{"compound": "2H-tungsten disulfide", "space_group": "#194", "system": "Mo incorporated on the W sublattice", "method": "DD-RSH-CAM", "shortest Mo–S bond length, q = 0 [Å]": 2.39, "off-center displacement of Mo (charge state 0) [Å]": 0.00}
{"compound": "Mo atom adsorbed on the surface of a freestanding 1T-PtS2 monolayer", "method": "DFT-HSE06", "remark": "the same atoms are lower as another defect; such sites, shapes and spins missed their lab check", "nearest-neighbor Mo–S distance in charge state +2 [Å]": 2.43, "elevation of the molybdenum atom above the sheet's outer plane of atoms with charge +2 [Å]": 1.57, "Bader charge of Mo for the defect in charge state +2 [e]": 1.19, "total magnetic moment (spin only) in charge state +1 [Bohr magnetons]": 5, "nearest-neighbor Mo–S distance in charge state +1 [Å]": 2.59, "elevation of the molybdenum atom above the sheet's outer plane of atoms with charge +1 [Å]": 1.64}